WV$_{3}$O$_{8}$ (Cmmm) / MACE-MPA-0 (machine-learned potential) / frequency of the lowest Γ-point optical mode (negative values denote imaginary frequencies): -306.0 cm^-1
PbSrSn$_{2}$O$_{6}$ (I-42m) / MACE-MPA-0 (machine-learned potential) (remark: without LO-TO splitting) / highest-frequency Γ mode without LO–TO splitting: 671 cm^-1
MnHgS$_{2}$ (P-4m2) / DFT-PBE (remark: not the ground state) / magnetic moment: 1.25 μB per atom
copper zinc silicon selenide (I-4) / DFT-r2SCAN / C$_{33}$: 97.94 GPa / C$_{44}$: 43.29 GPa / isotropic Poisson ratio (VRH): 0.306 / speed of sound (longitudinal, polycrystalline): 4.647 km/s / polycrystalline shear wave velocity: 2.458 km/s / θ$_{D}$^el: 295.8 K
trigonal Bi6AlGa5 (P3m1, No. 156) / PET-OMAD-S (machine-learned potential) / bulk modulus: 38 GPa
calcium metaniobate (Pbcn), ε$_{biax}$ = -0.75% in the (001) plane / DFT (LDA) / energy relative to the unstrained structure: 0.984 meV/atom / mean in-plane stress σ$_{∥}$ (positive = tensile): -1.434 GPa
rock salt rubidium bromide, under an applied pressure of 1 GPa / revTPSS / electron effective mass m*: 0.38 mₑ
SnGe$_{2}$N$_{4}$ (R3m), ε$_{biax}$ = +1.6% in the (0001) plane / DFT-PBE / computed min. direct gap: 0.531 eV